DFT results

PdAu2In [F-43m] was studied in PET-OMAD-S (machine-learned potential) (remark: without LO-TO splitting), where its highest zone-center phonon equals 149 cm-1. Al2PBi [I-42d] was studied in PBEsol (remark: without LO-TO splitting), where its highest zone-center phonon equals 415 cm-1. SrMg2As2O8 [R-3] was studied in MACE-MPA-0 (machine-learned potential) (remark: without LO-TO splitting), where its highest zone-center phonon equals 857 cm-1. Within SevenNet-0+D3(BJ) (machine-learned potential), ScAsO3 [R3m] (remark: without LO-TO splitting) is found to have a highest zone-center phonon of 689 cm-1. Within r²SCAN+D3(BJ), Li2TeIBr5 [Cm] (+2% uniaxial strain along [100]) (remark: without LO-TO splitting) is found to have a highest zone-center phonon of 271 cm-1. YScGa2N4 [C2/m] was studied in r²SCAN (remark: without LO-TO splitting), where its highest zone-center phonon equals 652 cm-1. Within MACE-MPA-0 (machine-learned potential), Al2CTe [I-42d] (remark: without LO-TO splitting) is found to have a highest zone-center phonon of 546 cm-1. Ca6Al2N [C2/m] was studied in MACE-MPA-0 (machine-learned potential) (remark: without LO-TO splitting), where its highest zone-center phonon equals 367 cm-1.